Relaxed structures from a DFT study of interstitial O near the interface of amorphous Al2O3 on amorphous InGa3Zn2O8

They can include metastable forms and reference structures, such as a clean host or a free molecule. Learned potentials proposed many of the starting structures, and made any amorphous part.

A periodic cell (Al104Ga60In20O317Zn40, charge +1, net moment 1 μB), relaxed in HSE06:
541
Lattice="11 11 0 -11 11 0 0 0 25.3497" pbc="T T T"
Ga -2.637 3.921 0.216
O -3.141 9.348 0.21
O 7.857 9.373 0.213
Ga -2.636 14.966 0.229
O 0.272 9.894 0.263
O 0.267 20.907 0.271
In 2.531 3.891 0.388
In 2.517 14.907 0.4
O -5.395 7.19 0.705
O 5.597 7.203 0.672
Zn -3.477 11.289 0.674
Zn 7.522 11.313 0.695
Zn -7.412 11.673 0.664
Zn 3.574 11.703 0.664
Ga -1.421 9.069 0.91
Ga -5.461 16.245 0.928
Ga 5.531 16.238 0.942
Ga -1.428 20.094 0.922
Ga 3.442 7.332 0.953
Ga 3.431 18.339 0.981
O -2.054 5.479 1.131
O 3.684 5.465 1.098
O 3.675 16.471 1.12
In -0.025 6.181 1.224
O 1.512 7.706 1.154
O -5.207 14.183 1.186
O 5.776 14.191 1.195
O -2.067 16.516 1.157
In -0.034 17.202 1.236
O 1.505 18.725 1.174
O -2.008 2.852 1.592
O -2.047 13.887 1.614
O 0.344 0.995 1.733
Zn -0.06 2.883 1.653
O -7.72 10.113 1.734
O 3.271 10.14 1.73
O 0.33 11.995 1.71
O -8.024 13.303 1.66
O 2.956 13.319 1.671
Zn -0.097 13.881 1.662
Zn -9.568 9.709 1.879
Zn 1.439 9.672 1.865
O -2.026 10.525 2.117
O 8.97 10.553 2.135
O -4.729 11.343 2.172
O 6.274 11.371 2.192
O 0.744 4.484 2.344
O -1.125 7.784 2.32
O 0.72 15.488 2.339
O -1.133 18.815 2.328
Ga -4.954 13.087 2.597
Ga 6.038 13.114 2.616
O 3.925 7.83 2.715
O -5.016 5.511 2.778
Zn -2.702 6.398 2.753
O -7.071 7.817 2.752
O -5.015 16.528 2.757
Zn -2.693 17.437 2.801
O -3.752 7.984 3.101
O 7.234 8.026 3.081
Ga -0.708 11.361 3.094
Ga 10.276 11.401 3.127
Zn -2.294 3.669 3.272
Ga -5.391 7.283 3.317
Ga 5.605 7.305 3.281
Zn -2.378 14.72 3.28
Ga -7.144 9.872 3.443
Ga 3.838 9.909 3.438
In -3.723 9.993 3.435
Ga -8.161 13.023 3.443
In 7.277 10.028 3.47
Ga 2.811 13.037 3.452
O 0.37 9.822 3.57
O 0.371 20.862 3.582
O -6.337 13.541 3.848
O 0.96 6.728 3.895
O -3.729 13.426 3.937
O 7.279 13.471 3.932
O 4.64 13.558 3.856
Zn -6.217 15.573 3.875
Zn 4.766 15.595 3.909
O 0.938 17.749 3.882
Ga -0.285 8.067 3.952
Ga -0.291 19.108 3.955
Ga 1.272 4.823 4.078
O -8.105 11.364 4.122
O 2.847 11.376 4.131
Ga 1.244 15.842 4.067
O -0.999 1.86 4.278
O -2.298 5.239 4.301
Zn 2.821 7.143 4.255
O -0.974 12.78 4.257
O -2.347 16.256 4.343
Zn 2.793 18.143 4.292
O -5.578 9.742 4.383
O 5.402 9.79 4.375
O 1.776 2.956 4.572
O 1.736 13.966 4.574
O 3.117 5.211 4.659
O 3.086 16.216 4.657
O -2.413 10.643 4.929
O 8.622 10.698 4.939
O -8.048 8.922 5.011
O 2.938 8.929 4.982
O -5.868 7.199 5.145
O 5.098 7.247 5.101
Zn 1.579 10.336 5.092
Zn -9.391 10.365 5.088
Ga -2.665 12.497 5.175
Ga 8.296 12.539 5.204
Ga -5.493 13.464 5.55
Ga 5.458 13.473 5.56
O -5.103 15.273 5.591
O 5.892 15.274 5.625
O -0.966 19.054 5.631
O -0.927 8.019 5.651
O 0.547 4.697 5.828
Zn -0.262 13.896 5.799
O 0.513 15.713 5.809
Zn -0.294 2.912 5.873
Ga 4.59 8.875 5.929
Ga -6.396 8.828 5.956
O 6.626 12.177 6.093
In -3.196 4.972 6.194
O -4.32 12.187 6.156
Zn 4.797 5.87 6.345
In -3.212 15.953 6.282
O -2.186 13.843 6.43
Zn 4.797 16.871 6.449
O -2.248 2.862 6.505
In 2.468 3.839 6.504
In 2.429 14.895 6.503
Zn -0.244 6.313 6.605
Zn -0.268 17.352 6.566
In -1.909 9.539 6.661
In 9.099 9.599 6.696
O 0.61 10.3 6.709
O -6.916 13.437 6.749
O 4.026 13.459 6.736
O 0.615 21.343 6.679
O -6.445 10.414 6.984
O 4.504 10.457 6.965
O 7.065 9.217 7.171
O -3.899 9.141 7.253
Ga -4.679 10.792 7.348
Ga 6.273 10.849 7.352
O 0.972 13.482 7.441
O 1.327 18.078 7.441
O 0.981 2.486 7.452
O -1.831 5.736 7.463
O -1.802 16.745 7.498
O 1.265 7.074 7.582
O -4.71 17.095 7.585
O 3.647 5.098 7.718
O -4.695 5.981 7.683
O 4.178 8.066 7.749
Zn 1.543 11.627 7.723
Ga 0.888 19.782 7.718
O -6.768 8.015 7.767
Ga 0.845 8.788 7.813
Zn -9.446 11.621 7.755
O 3.596 16.093 7.75
O -2.114 11.242 7.978
O 8.869 11.269 8.096
Ga 4.426 12.942 8.445
In -2.954 13.14 8.353
O -0.843 19.875 8.426
Ga -6.506 12.901 8.458
In 8.055 13.227 8.5
O -0.908 8.959 8.559
Ga 3.844 9.797 8.643
O -3.911 14.948 8.629
Zn 2.887 6.718 8.673
In 6.148 7.871 8.697
Ga -7.115 9.748 8.66
O -4.853 12.088 8.722
O 6.115 12.195 8.677
Zn 2.841 17.705 8.694
In -4.806 7.784 8.801
Ga -5.577 15.841 8.832
O -8.938 9.51 8.886
O -7.813 11.723 8.886
O 3.141 11.742 8.878
O 2.039 9.504 8.961
Ga 5.454 15.817 8.985
O -3.872 3.982 9.121
Ga 0.392 2.75 9.224
Zn -2.205 5.144 9.246
Ga 0.346 13.69 9.192
Zn -2.175 16.001 9.204
O -1.327 3.231 9.541
O -1.394 14.107 9.492
O 5.459 9.735 9.591
Ga -1.347 10.764 9.645
O -6.462 14.295 9.649
O 0.275 0.888 9.706
O -5.53 9.616 9.664
O 0.244 11.833 9.704
O 4.445 14.303 9.665
Ga 9.612 10.96 9.797
Ga -1.438 18.926 9.849
O 1.645 3.943 9.865
O 1.521 14.904 9.936
O -3.216 18.57 9.885
O -6.14 6.289 9.988
O 4.966 6.276 9.95
O -3.16 7.223 9.972
Ga -1.449 7.87 9.983
O -0.787 6.222 10.312
Zn -9.066 11.027 10.341
Zn 1.948 11.055 10.373
O -1.041 17.228 10.38
Zn 6.3 11.272 10.533
O -2.731 11.771 10.53
Zn -4.678 11.144 10.567
O 8.229 12.028 10.568
O 2.025 17.896 10.619
O 2.327 6.876 10.745
Ga 3.128 3.318 10.829
Ga 3.051 14.335 10.863
O -1.15 9.412 11.042
O -1.153 20.48 10.97
In 0.816 5.375 11.236
O -3.067 15.124 11.249
In 0.639 16.396 11.195
O -8.039 9.773 11.334
O 2.992 9.799 11.368
O -8.531 12.73 11.519
O 2.424 12.726 11.545
Zn -3.378 17.838 11.622
In -1.826 2.61 11.688
Ga 4.269 6.434 11.685
In -1.745 13.211 11.655
Zn -3.195 6.292 11.777
Ga 4.431 17.355 11.782
Ga 2.164 19.259 11.886
O 3.571 4.654 12.039
Ga 2.196 8.317 11.99
O -5.661 11.987 12.045
O 0 3.546 12.086
O 5.349 12.034 12.06
O -0.323 14.623 12.087
O 3.559 15.653 12.058
O -2.792 4.452 12.162
O -3.011 15.901 12.289
O -4.937 6.923 12.427
O 5.896 7.134 12.389
Zn -7.328 11.136 12.509
Zn 3.811 11.04 12.585
O -0.703 1.053 12.815
Ga 1.079 1.526 12.792
Ga -1.148 20.17 12.841
Ga -1.143 9.066 12.893
O -0.595 11.94 12.93
Ga 1.199 12.397 12.913
O -2.504 7.817 12.996
O 0.626 8.306 13.038
O 3.467 18.452 12.974
O -2.61 19.025 12.995
O 0.59 19.304 12.98
O 3.424 7.463 13.088
O 0.719 5.633 13.327
O 0.646 16.612 13.294
Ga -4.805 12.844 13.376
Ga 6.206 12.835 13.441
O -9.025 11.042 13.51
O -2.948 13.173 13.496
Ga -4.254 8.239 13.566
Ga 6.621 8.357 13.612
O 2.122 10.981 13.605
O 8.048 13.101 13.639
O -4.98 14.66 13.679
O 6.011 14.651 13.69
Al -3.163 4.079 13.849
Zn 4.145 4.187 13.78
O -4.395 10.04 13.791
Al 0.071 15.037 13.806
Zn 4.152 15.142 13.786
Al 0.166 4.055 13.862
O 6.427 10.137 13.855
O 1.373 2.772 14.05
O 1.312 13.795 14.024
Al -3.201 15.028 13.998
Al 0.75 7.043 14.322
Al 0.694 18.046 14.262
O -1.274 9.966 14.502
O 9.723 10.046 14.457
O -1.454 4.036 14.61
Ga 9.444 11.955 14.595
O -1.499 15.021 14.632
Ga -1.447 11.86 14.684
O -3.499 5.592 14.816
Al -7.26 7.5 14.82
O -3.505 16.605 14.84
Al 3.747 7.501 14.902
O 4.212 16.714 15.024
O 4.229 5.715 15.062
O -5.206 7.615 15.109
O -7.587 9.302 15.088
Al -8.953 10.471 15.146
O -5.435 12.377 15.105
O 5.798 7.632 15.165
O 3.461 9.284 15.197
O 5.503 12.4 15.16
Al 2.12 10.451 15.268
Al -4.495 10.847 15.321
O 2.087 17.81 15.259
O -0.676 18.283 15.308
O 2.108 6.805 15.363
O -0.635 7.253 15.356
Al 6.445 10.892 15.416
O 3.341 3.436 15.505
O 3.29 14.45 15.514
Al -5.117 5.801 15.648
Al -2.205 6.475 15.736
Al -5.113 16.821 15.691
Al 1.502 2.504 15.821
Al 1.505 13.543 15.826
Al -2.226 17.514 15.775
O -0.436 1.913 15.884
O 0.859 4.287 15.875
Al 2.558 5.114 15.887
O -2.906 11.423 15.896
O 8.066 11.393 15.937
O -0.415 12.914 15.914
O 0.815 15.296 15.894
Al 2.529 16.146 15.859
Al -1.006 20.003 15.944
Al -0.989 8.948 16.002
O -8.664 11.954 16.045
O 0.723 20.645 16.035
O -2.685 8.194 16.117
O 0.73 9.648 16.069
O 2.328 11.997 16.069
O -2.685 19.239 16.135
Al -6.164 13.707 16.169
Al 4.797 13.729 16.198
Al -1.143 3.568 16.393
Al -1.107 14.6 16.414
O -5.21 9.802 16.52
O -5.126 15.135 16.502
O 5.841 15.142 16.504
O 5.787 9.804 16.607
Al -6.878 9.351 16.732
Al -4.356 8.211 16.752
Al 6.666 8.236 16.802
Al 4.14 9.324 16.865
O -2.841 2.883 16.974
O -1.952 5.184 16.951
O -6.906 7.639 17.002
O -2.828 13.897 16.954
O -1.94 16.203 16.958
O 4.112 7.607 17.076
O -4.262 6.374 17.194
O -4.229 17.386 17.215
Al -3.626 4.431 17.372
Al -3.606 15.44 17.39
Al -2.949 12.237 17.483
Al 8.045 12.224 17.507
O 2.653 5.272 17.631
O -8.034 10.197 17.631
O 2.927 10.223 17.626
O 2.644 16.311 17.602
O -6.594 12.942 17.655
O 4.382 12.968 17.69
O 1.639 2.569 17.766
Al 1.199 9.629 17.807
O 1.626 13.595 17.788
Al 1.216 20.626 17.768
Al -8.223 12.026 17.907
Al 2.758 12.056 17.933
O -0.729 9.124 18.105
O -0.711 20.128 18.109
O -0.573 3.48 18.199
Al 2.91 6.944 18.168
O -0.592 14.491 18.219
Al 2.941 17.977 18.152
O 1.49 18.965 18.242
O 1.478 7.963 18.261
O -4.366 11.622 18.326
Al 1.269 4.328 18.359
O 6.624 11.627 18.365
Al 1.284 15.354 18.364
Al 0.03 1.81 18.524
O -4.067 8.537 18.477
O 6.947 8.532 18.53
O -1.544 11.836 18.473
O 9.474 11.835 18.47
Al 0.016 12.827 18.544
O 0.214 5.737 18.6
O -9.999 11.218 18.574
O 0.975 11.233 18.589
O 0.217 16.748 18.605
Al -3.662 6.833 18.946
Al -1.446 5.067 18.957
Al -0.165 7.434 18.975
Al -1.435 16.08 18.977
Al -3.647 17.834 18.983
Al -0.15 18.454 18.971
O -3.403 4.785 19.094
O -1.916 6.871 19.091
O -3.391 15.794 19.109
O -1.903 17.879 19.112
Al -5.768 12.556 19.207
Al 5.225 12.55 19.225
Al -1.447 10.272 19.338
Al 9.572 10.275 19.335
Al -4.531 10.061 19.396
Al 6.463 10.043 19.472
O -6.192 9.36 19.631
O 4.759 9.368 19.573
O -7.504 11.94 19.658
O 3.472 11.94 19.676
O 3.543 6.787 19.785
O 3.557 17.796 19.773
O 1.97 4.251 20.083
O -4.949 6.44 20.103
O 6.044 6.44 20.116
O -4.94 13.911 20.129
O 6.052 13.903 20.147
O 1.977 15.263 20.081
O 0.579 1.905 20.237
O -2.937 10.1 20.215
O 8.088 10.163 20.227
O 0.564 12.918 20.255
Al -9.907 11.159 20.468
Al 1.075 11.171 20.479
Al -4.773 15.697 20.54
Al 6.232 15.695 20.532
Al -6.002 7.84 20.624
Al 4.976 7.848 20.584
O 2.172 9.748 20.579
O -8.798 9.751 20.591
O -5.19 11.465 20.615
O 5.778 11.453 20.64
O -1.124 4.704 20.68
O 0.269 7.493 20.69
Al -7.124 10.476 20.665
Al 3.854 10.465 20.67
O -1.118 15.711 20.692
O 0.286 18.507 20.687
Al 3.032 5.491 20.838
O -0.47 10.339 20.767
Al 3.037 16.508 20.833
O -0.446 21.327 20.763
Al 1.4 3.029 21.249
Al 1.394 14.05 21.253
O 4.457 4.586 21.392
O 6.345 8.707 21.446
O 4.457 15.6 21.395
Al 0.139 5.82 21.543
Al 1.81 8.157 21.526
Al -4.329 12.813 21.477
Al 6.663 12.805 21.491
Al 0.14 16.84 21.547
Al 1.821 19.162 21.535
O -4.656 8.617 21.569
O 1.896 6.264 21.935
O -7.315 8.205 21.874
O 3.688 8.238 21.852
Al -3.292 9.581 21.876
Al 7.719 9.624 21.875
O 1.896 17.263 21.936
O -3.731 4.88 22.034
O -2.656 13.353 21.974
O 8.337 13.361 21.965
O -3.727 15.88 22.035
Al -2.048 4.216 22.139
Al -2.042 15.221 22.151
O -9.901 11.419 22.263
O 1.09 11.41 22.27
O -8.224 13.442 22.253
O 2.766 13.455 22.255
O 0.516 3.99 22.393
O 0.505 15 22.404
O -6.993 10.934 22.47
O 3.987 10.939 22.477
Al -0.287 10.182 22.583
Al -0.278 21.195 22.581
O -1.812 9.055 22.705
Al -6.774 14.371 22.655
Al 4.217 14.384 22.659
O -1.813 20.079 22.708
O -1.129 6.021 22.777
O -3.801 11.105 22.833
O 7.197 11.136 22.834
O -5.285 13.441 22.839
O 5.701 13.443 22.848
O -1.127 17.052 22.772
O 0.902 8.835 23.026
Al -8.428 11.817 23.036
Al 2.56 11.831 23.037
O 0.904 19.845 23.035
Al -4.353 5.769 23.438
O -5.918 6.405 23.424
O 5.093 6.431 23.372
Al -4.348 16.784 23.431
Al -1.675 7.472 23.535
Al -6.714 7.92 23.477
Al 4.288 7.94 23.455
Al -5.532 10.809 23.503
Al 5.46 10.84 23.499
Al -2.474 12.364 23.458
Al 8.542 12.405 23.466
Al -1.669 18.496 23.537
O -1.677 3.742 23.932
O -0.975 11.478 23.863
O 10.033 11.497 23.863
O -1.686 14.793 23.948
O -3.345 7.112 24.017
O -3.348 18.139 23.999
Al 0.087 3.968 24.061
O -5.536 9.149 24.122
O 5.484 9.162 24.077
Al 0.08 14.984 24.072
O -6.88 14.481 24.41
O 4.103 14.487 24.416
O 2.965 8.043 24.613
O 2.958 19.034 24.632
O -8.849 11.549 24.687
O 2.143 11.567 24.687
O -4.307 4.589 24.825
Al 1.125 8.395 24.764
Al -5.23 13.578 24.762
Al 5.758 13.596 24.768
O -4.304 15.613 24.824
Al 1.124 19.404 24.777
O -5.827 11.853 24.892
O 5.17 11.864 24.902
O -3.418 12.901 24.86
O 7.577 12.921 24.868
O 0.969 5.149 25.005
O -0.661 7.704 24.975
Al -4.355 8.186 25.041
Al 6.649 8.211 25.031
O 0.961 16.165 25.015
O -0.666 18.721 24.984
O 0.575 2.599 25.063
O 0.547 13.606 25.067
Al 0.442 0.758 25.215
Al 0.434 11.76 25.208
